First-principles data

We ran r²SCAN+rVV10 on Tl₂GeTeO₆ (R3, #146) and found that its calculated band gap is 2.68 eV.
When Eu₂YbTaO₆ (C2/m, #12) is calculated with DFT-HSE06, the calculated band gap is 1.37 eV.